B_C–H complex near the interface between SiO$_{2}$ and the polar faces of 4H-SiC, 3.8 Å into the 4H-SiC from interface 1, the Si face, (0001), of 4H-SiC against SiO2 | r²SCAN (remark: one site in one model; the passivant doesn't stay bonded at the defect; the same calculation in HSE06 missed its lab check) | 0/-2 trap level above the valence band edge of 4H-SiC: 2.43 eV